DFT results

Q: What does HSE06 ΔSCF on r²SCAN+rVV10 geometries give for a C atom (in a molecule with no bond to the surface; bonded to O and 2 C; one of 2 alike) of intact adsorbed hexafluoroacetylacetone (enol) on α-cristobalite SiO2(101) with 4.9 single silanols per nm² (coverage 0.61 per nm²) (remark: its lab check passed, but had no case like this; less sure, as electrons probably drifted into a level that the hole pulls down)?
A: The C 1s binding energy (referenced to the vacuum level of the adsorbate-free surface, calibrated to one measured line) is 294.41 eV.